First-principles data

- Ti5GeSb2 (I4/mcm, #140): r2SCAN mean imaginary dielectric constant ε₂ due to interband transitions at wavelengths of 800 to 2500 nm 35
- Zn5CuPt4 (P4/mmm, #123): r2SCAN mean imaginary dielectric constant ε₂ due to interband transitions at wavelengths of 800 to 2500 nm 27
- CuRhNi2 (P4/mmm, #123): r2SCAN mean imaginary dielectric constant ε₂ due to interband transitions at wavelengths of 800 to 2500 nm 62
- Sn3In3Mg (R-3, #148): r2SCAN mean imaginary dielectric constant ε₂ due to interband transitions at wavelengths of 800 to 2500 nm 107
- Zn3La2Ge6 (Cmcm, #63): r2SCAN mean imaginary dielectric constant ε₂ due to interband transitions at wavelengths of 800 to 2500 nm 22
- HfZrSnC (P63mc): r2SCAN mean imaginary dielectric constant ε₂ due to interband transitions at wavelengths of 800 to 2500 nm 21
- InAu4 (C2/m, #12): r2SCAN mean imaginary dielectric constant ε₂ due to interband transitions at wavelengths of 800 to 2500 nm 22
- L11 AgSbTe2: r2SCAN+rVV10 mean imaginary dielectric constant ε₂ due to interband transitions at wavelengths of 800 to 2500 nm 24
- ZrScSb2 (I4_1/amd, #141): r2SCAN+rVV10 mean imaginary dielectric constant ε₂ due to interband transitions at wavelengths of 800 to 2500 nm 14
- Sn4Cu2La3 (C2/m, #12): r2SCAN mean imaginary dielectric constant ε₂ due to interband transitions at wavelengths of 800 to 2500 nm 24
- Sc6GeSb2Te3 (C2/m): r2SCAN mean imaginary dielectric constant ε₂ due to interband transitions at wavelengths of 800 to 2500 nm 6.0
- ZnCoMo (I4mm, #107): r2SCAN mean imaginary dielectric constant ε₂ due to interband transitions at wavelengths of 800 to 2500 nm 31
- Ag3TeSe2 (P21/m): r2SCAN+rVV10 mean imaginary dielectric constant ε₂ due to interband transitions at wavelengths of 800 to 2500 nm 16
- SnAgGeS4 (Imma, #74): r2SCAN mean imaginary dielectric constant ε₂ due to interband transitions at wavelengths of 800 to 2500 nm 1.4
- Sn4RuLi (I4/mcm, #140): r2SCAN mean imaginary dielectric constant ε₂ due to interband transitions at wavelengths of 800 to 2500 nm 22
- PtIr5 (Cmmm, #65): r2SCAN mean imaginary dielectric constant ε₂ due to interband transitions at wavelengths of 800 to 2500 nm 77
- Ni6FeMn (P4/mmm, #123): r2SCAN mean imaginary dielectric constant ε₂ due to interband transitions at wavelengths of 800 to 2500 nm 24
- MgAg2Au (P4/mmm): r2SCAN mean imaginary dielectric constant ε₂ due to interband transitions at wavelengths of 800 to 2500 nm 19
- IrAuB (Fddd): r2SCAN mean imaginary dielectric constant ε₂ due to interband transitions at wavelengths of 800 to 2500 nm 29
- Pd5Bi (C2/m): r2SCAN mean imaginary dielectric constant ε₂ due to interband transitions at wavelengths of 800 to 2500 nm 59
- Zr4Ru2In5 (P2/m): r2SCAN mean imaginary dielectric constant ε₂ due to interband transitions at wavelengths of 800 to 2500 nm 41
- Sn4Al2Y3 (C2/m, #12): r2SCAN mean imaginary dielectric constant ε₂ due to interband transitions at wavelengths of 800 to 2500 nm 28
- HfZrSnN (P-6m2): r2SCAN mean imaginary dielectric constant ε₂ due to interband transitions at wavelengths of 800 to 2500 nm 33
- W2Ta3 (I4/mmm, #139): r2SCAN mean imaginary dielectric constant ε₂ due to interband transitions at wavelengths of 800 to 2500 nm 25
- AuIr3La8Te4 (R-3m, #166): r2SCAN+rVV10 mean imaginary dielectric constant ε₂ due to interband transitions at wavelengths of 800 to 2500 nm 12
- Pd9Sb2Te (P4/mmm): r2SCAN mean imaginary dielectric constant ε₂ due to interband transitions at wavelengths of 800 to 2500 nm 35
- AgLaBaSi3 (Fmmm, #69): r2SCAN mean imaginary dielectric constant ε₂ due to interband transitions at wavelengths of 800 to 2500 nm 17
- ZnAu2Ag3 (Cmmm, #65): r2SCAN mean imaginary dielectric constant ε₂ due to interband transitions at wavelengths of 800 to 2500 nm 24
- BiZnCa2N (P4/mmm, #123): r2SCAN mean imaginary dielectric constant ε₂ due to interband transitions at wavelengths of 800 to 2500 nm 8.2
- GaCa2Ge3 (Cm, #8): r2SCAN mean imaginary dielectric constant ε₂ due to interband transitions at wavelengths of 800 to 2500 nm 30
- W2TiSi6 (C222, #21): r2SCAN mean imaginary dielectric constant ε₂ due to interband transitions at wavelengths of 800 to 2500 nm 18
- Ga2Au2HfBa (P-6m2, #187): r2SCAN mean imaginary dielectric constant ε₂ due to interband transitions at wavelengths of 800 to 2500 nm 19